rev-vdW-DF2 run on 3-layer stack of BN in Ab Bc Ca stacking, anions in capital letters, lowest plane first, electric field D/ε0 applied along the stacking axis, positive bottom to top, atoms not allowed to move (remark: not checked against measurements) finished: computed E_gap under a -0.4 V/nm applied field = 4.145 eV, computed E_gap under a 0 V/nm applied field = 4.209 eV, computed E_gap under a 0.4 V/nm applied field = 4.268 eV, computed E_gap under a 1 V/nm applied field = 4.346 eV